First-principles data

MgScTi6N8 [Fm-3m, #225] by r2SCAN meta-GGA => ratio of the second-greatest to the greatest of the three principal plasma energies 1, share of sunlight that a flat surface absorbs 40 %, transmittance of daylight through a film 200 nm thick 1 %, plasmonic quality −ε1/ε2 at 555 nm 0.00, reflectance at 555 nm 17 %, contrast of the reflectance between polarisations at 555 nm 0 points